DFT results

crystal & case & method & remark & result \\
\hline
(0001)-oriented wurtzite ZnO between shorted (111)-oriented palladium electrodes & monodomain ferroelectric 8 cation layers thick, fcc Pd constrained to its in-plane lattice, abrupt interfaces & r2SCAN+rVV10 & not checked against measurements; sensitive to spin; a band edge is near the Fermi level in r2SCAN+rVV10, so carriers may spill into the film & E$_{z}$ in the film (+z along the out-of-plane polarization) 0.7 MV/cm \\
clean (110) surface of tungsten in comparison with amorphous SiO$_{2}$ bearing 4.1 OH per square nanometer & initial uptake of trimethylaluminium with no inhibitor, under 10 Pa of precursor & transition-state theory on r2SCAN+rVV10 (no better than guessing on published processes) & this method missed its lab check on sticking probabilities; first steps on ideal surfaces, not a film's selectivity; one patch of a glass that a learned potential made; the slab has a lower form; this approach missed its lab check on selectivity; uptake on W(110) may be too high & log10 of the uptake rate ratio of W(110) to SiO$_{2}$ at 150 °C 0.0; log10 of the uptake rate ratio of W(110) to SiO$_{2}$ at 250 °C 0.0; log10 of the uptake rate ratio of W(110) to SiO$_{2}$ at 350 °C 0.0 \\
wurtzite AlN co-doped with Mg (16.7% of cation sites) and Si (16.7% of cation sites) & (0001) film, -1% biaxial strain, one Al$_{32}$Mg$_{8}$Si$_{8}$N$_{48}$ SQS & r2SCAN+rVV10 & - & mean Z*$_{⊥}$(N), perpendicular to c -2.52 e; average Born effective charge of N along the c axis -2.65 e \\
reduced-density amorphous InGaZnO$_{4}$ (ρ = 5.53 g cm⁻³) & In atom (with a share of the trapped electrons; neighbours O at 2.10, 2.20, 2.20 and 2.41 Å; nearest metal Zn at 2.58 Å; 4.55 Å from the defect) at interstitial H (charge -1; as a hydroxyl; nearest metals Zn at 2.4 Å, Zn at 2.5 Å, Zn at 2.7 Å, In at 3.2 Å and Ga at 3.3 Å) & r2SCAN ΔSCF & not checked against measurements; a learned potential made the glass; it may ionize in a larger cell; metals trap two of the electrons, and in HSE06 such forms are almost never as stable as charge +1; includes a lasting rearrangement of the glass; without the cell's charged background, about 0.2 eV higher per unit of positive charge & In 3d core-level shift (CLS) from the mean In binding energy in the pristine film -0.65 eV \\